HgZn3S3Se (space group Cm) by DFT-PBEsol => volume per atom 21.4 Å3/atom
Ca3LaAl8 (space group R3m), neutral Al vacancy defect (Vac_{Al}) (site 2 of 4), 48-atom cell, μi = μi(pure element) by DFT-PBEsol => formation energy E_f 1.51 eV
Ca5MgTe4S2 (space group C2/m) by DFT-r2SCAN => formation enthalpy -1.88 eV/atom
VPd3 (space group Pm-3m), (111)-oriented surface, slab thickness = 4.4 Å by BEEF-vdW (remark: doubtful: it includes the strain energy of another functional's geometry) => surface formation energy 1.43 J m-2
ZnAlGaSeTe3 (space group P1) by DFT-PBEsol => longitudinal acoustic velocity (polycrystalline average) 3.507 km s⁻¹, aggregate shear-wave velocity VS 2.029 km s⁻¹, elastic-constant Debye temperature TD 220.0 K
MnGeS4 (space group C2/m) by r2SCAN+rVV10 => mean layer spacing 5.692 Å
Ba2ZnAl (space group R3m), (11-20)-oriented surface, slab thickness = 8.9 Å by DFT (LDA) => work function φ 2.81 eV
ZrCd3 (space group Pm-3m), (111)-oriented surface, slab thickness = 10.0 Å by DFT (LDA) (remark: doubtful: it includes the strain energy of another functional's geometry) => surface formation energy 1.28 J m-2